## aqueous Si–C bond cleavage by H2O, assisted by NH₃, in the low-k organosilicate model cluster Si(OSiH₃)₂(OH)-CH₃, extra explicit waters: 3, etchant: 1 M, mechanism: associative
ωB97M-V/SMD//B3LYP-D4 results
remark: this method missed its lab check
ΔE_elec of the reactant complex vs. separated reactants: -49.1 kJ/mol
electronic energy of the first transition state (Si–O bond formation with hydrogen transfer) with respect to the isolated reactants: 3.8 kJ/mol
E_elec rel. to isolated reactants (INT, adduct): -21.3 kJ/mol
electronic energy of the second transition state (Si–C bond breaking with hydrogen transfer) with respect to the isolated reactants: 99.9 kJ/mol
ΔE_elec of the product complex vs. separated reactants: -129.9 kJ/mol

## substitutionally Se-doped InAlP₂ (P-4m2, 6.25% of P sites, 1.4×10²¹ cm⁻³), atomically ordered alloy, neutral dopants on a regular lattice, r2SCAN cell of the dopant-free crystal, SOC off
HSE06 on r2SCAN geometries results
remark: not checked against measurements
Fermi energy measured from the bottom of the conduction band for rigid filling of the undoped host bands with as many electrons: 0.415 eV
Fermi-level density of states N(E_F) for the same number of electrons in rigid host bands: 6.9e+21 per eV per cm³

## solid Re(C7H11)(CO)3 (C7H11 has SMILES C=C(C)[CH-]C(=C)C), hypothetical P21/m molecular crystal with 2 formula units in the primitive cell, packing taken from the Mn analog
PBE0-D4//rev-vdW-DF2 results
remark: the same calculation in rev-vdW-DF2 missed its lab check on differences between like compounds
electronic energy change on sublimation (no vibrational terms): 88.2 kJ/mol
Δ_subH at 298 K: 83.1 kJ/mol
D4 dispersion correction to the static sublimation energy: 91.0 kJ/mol

## theta-Al₂O₃, defect pair of a F dopant on an O site and a F dopant on an O site, ground-state structure at each charge state q
HSE06 results
remark: the pair may not be bound; not checked against measurements
trap level E_t − E_v (2+/0): 5.32 eV
pressure coefficient of the (+2/0) transition level relative to the valence band maximum: 7 meV/GPa
pressure coefficient of E_C − ε(+2/0): 38 meV/GPa

## beta-Si3N4 (P63/m), Rh on Si's site, charge -2, spin 3/2, about Cs symmetry, nucleus: Si with 4 N at 1.64 to 1.76 Å, 3.08 Å from the atom with the most spin, mean of 2 alike
HSE06 results
remark: the isotropic part lacks core polarization
weakest principal silicon-29 hyperfine coupling: -3.28 MHz
²⁹Si principal hyperfine coupling constant (intermediate in magnitude): -4.19 MHz
largest-magnitude principal value of the ²⁹Si hyperfine tensor: -5.04 MHz

## reaction HCHO* → CH₂* + O* on Ru(0001) precovered with 2.9 TMM per nm², 1.02 nm² cell, tmm: trimethylenemethane
rev-vdW-DF2 results
remark: this method missed its lab check on clean surfaces' barriers; any barrier to entering the layer is left out
TS energy vs. gas-phase reactant: 0.00 eV

## niobium silicide (NbSi₂) (P6₂22, No. 180), one added atom of aluminum, in a Si site, the original Si pushed off it
r2SCAN results
Al magnetic moment: 0 μB
V_rel: 20.0 Å^3
shortest aluminum-silicon distance: 2.28 Å
shortest aluminum-niobium distance: 2.52 Å

## monoclinic HfO₂ (P2₁/c, No. 14), defect pair of a Ta dopant on a Hf site and a Sn dopant on a Hf site, total magnetic moment 0 μB for q = +1 and 1 μB for q = 0, metastable configuration at q = 0
r2SCAN results
remark: one charge is never the lowest (negative U); such values missed their lab check
lattice relaxation energy in charge state +1, starting from the relaxed structure of charge state 0: 1.14 eV
Huang–Rhys factor in charge state +1, starting from the geometry of charge state 0: 21
effective phonon energy at charge +1, +1/0 configuration coordinate: 50 meV
lattice relaxation energy in charge state 0, starting from the relaxed structure of charge state +1: 0.71 eV
Huang–Rhys factor in charge state 0, starting from the geometry of charge state +1: 14
effective phonon energy at charge 0, +1/0 configuration coordinate: 39 meV